Computed values

3C-carborundum (F-43m), substitutional chromium impurity at the silicon site, q = +2; r2SCAN meta-GGA; off-centre shift of chromium relative to the lattice site 0.00 Å